Computed values

ordered Mg0.2Cd0.2Zn0.6Se in R3m, on the lattice of MgCdZn3S5 | r²SCAN | average nearest-neighbour interatomic distance 2.379 Å | average distance from the Se site to its 4 nearest neighbors 2.403 Å
CuBeAs in R-3m, on the lattice of BeCuP | r²SCAN | average nearest-neighbour interatomic distance 2.276 Å | average distance from the As site to its 8 nearest neighbors 2.311 Å
PtLu in Cmcm, on the lattice of YPt | r²SCAN | average nearest-neighbour interatomic distance 2.885 Å | average distance from the Lu site to its 7 nearest neighbors 2.977 Å
Mg2NiAg3 in R-3m, on the lattice of Mg2NiCu3 | r²SCAN | average nearest-neighbour interatomic distance 2.569 Å | average distance from the Ag site to its 6 nearest neighbors 2.436 Å
ordered In0.25Ga0.5Al0.25P in P-42m, on the lattice of InGa2AlAs4 | r²SCAN | average nearest-neighbour interatomic distance 2.486 Å | average distance from the P site to its 4 nearest neighbors 2.504 Å
CrGa2S4 in P-3m1, +1.5% biaxial strain in the (0001) plane, other dimensions held | r2SCAN+rVV10 | average nearest-neighbour interatomic distance 2.307 Å | minimum first-shell coordination distance d_min of Cr 2.495 Å | d_max from Cr to its first coordination shell 2.495 Å
ordered Ti0.5Hf0.5C in R-3m, on the lattice of TiVC2 | r²SCAN | average nearest-neighbour interatomic distance 2.095 Å | average distance from the Hf site to its 6 nearest neighbors 2.159 Å
ZnCuHf4N2 in P-6m2, on the lattice of Hf4AuZnN2 | r²SCAN | average nearest-neighbour interatomic distance 2.411 Å | average distance from the Cu site to its 12 nearest neighbors 3.033 Å
TiSeTe in P63mc, on the lattice of ZrSeTe | r2SCAN+D3(BJ) | average nearest-neighbour interatomic distance 2.670 Å | average distance from the Ti site to its 6 nearest neighbors 2.714 Å
ordered Ga0.4Sc0.6N in R3m, on the lattice of Ga2Al3N5 | r²SCAN | average nearest-neighbour interatomic distance 1.884 Å | average distance from the Sc site to its 4 nearest neighbors 1.947 Å
Bi2SnSe2Te2 in R3m, +1.6% biaxial strain in the (0001) plane, other dimensions held | rVV10 | average nearest-neighbour interatomic distance 3.032 Å | minimum first-shell coordination distance d_min of Bi 2.950 Å | d_max from Bi to its first coordination shell 3.284 Å
YNi2B2C in I4/mmm, +2.4% biaxial strain in the (100) plane, other dimensions held | r²SCAN | average nearest-neighbour interatomic distance 1.876 Å | minimum first-shell coordination distance d_min of Y 2.518 Å | d_max from Y to its first coordination shell 2.518 Å
CdCu2SiS4 in Pc, on the lattice of Cu2ZnSiS4 | HSE | average nearest-neighbour interatomic distance 2.198 Å | average distance from the Cd site to its 4 nearest neighbors 2.482 Å
Ag2SrP2 in I4/mmm, on the lattice of SrPd2P2 | r²SCAN | average nearest-neighbour interatomic distance 2.509 Å | average distance from the Ag site to its 4 nearest neighbors 2.526 Å
Cd3BeSeTe3 in Cm, on the lattice of BeZn3SeTe3 | r²SCAN | average nearest-neighbour interatomic distance 2.450 Å | average distance from the Cd site to its 4 nearest neighbors 2.653 Å
PdKCsH2 in R3m, on the lattice of CsRbPdH2 | HSE | average nearest-neighbour interatomic distance 2.202 Å | average distance from the K site to its 7 nearest neighbors 3.257 Å
Ru3As2 in P-3m1, on the lattice of Ru3P2 | r²SCAN | average nearest-neighbour interatomic distance 2.334 Å | average distance from the As site to its 7 nearest neighbors 2.401 Å
GaSeI in C2/m, on the lattice of AlSeI | HSE06+D3 | average nearest-neighbour interatomic distance 2.474 Å | average distance from the Ga site to its 4 nearest neighbors 2.474 Å
Ca6Ge2O in Fm-3m, on the lattice of Ca6Sn2O | HSE | average nearest-neighbour interatomic distance 2.650 Å | average distance from the Ge site to its 12 nearest neighbors 3.487 Å
AlBAs2 in P-4m2, on the lattice of AlBP2 | GGA-PBEsol | average nearest-neighbour interatomic distance 2.112 Å | average distance from the As site to its 2 nearest neighbors 2.049 Å
Pb3GeO8 in R-3, on the lattice of Sn3GeO8 | r²SCAN | average nearest-neighbour interatomic distance 1.937 Å | average distance from the Pb site to its 6 nearest neighbors 2.110 Å
Pt2CuSi in P4/mmm, on the lattice of Rh2CuSi | r²SCAN | average nearest-neighbour interatomic distance 2.510 Å | average distance from the Pt site to its 13 nearest neighbors 2.667 Å
GaNi8 in I4/mmm | r²SCAN | average nearest-neighbour interatomic distance 2.454 Å | length of lattice vector a 7.423 Å | c-axis length 3.513 Å | average distance from the Ni site to its 12 nearest neighbors 2.476 Å
Ba5Ta4O15 in P-3m1, +3% biaxial strain in the (0001) plane, other dimensions held | r²SCAN | average nearest-neighbour interatomic distance 2.119 Å | minimum first-shell coordination distance d_min of Ba 2.731 Å | d_max from Ba to its first coordination shell 3.041 Å